DFT results

* a free-standing (-111) film of 6 cation layers cut from monoclinic (P21/c) ZrO2, bare, doped with 1 Mg for Zr and 1 O vacancy per 44 Å² cell, dopants in the middle layers: r2SCAN+rVV10 (remark: not checked against measurements) average ECN of Mg 5.8, mean Mg–ligand bond length 2.130 Å, average q_Bader(Mg) 1.70 e, closest Mg-to-O-vacancy distance 2.23 Å, average change in host bond vectors far from the dopant sites 0.05 Å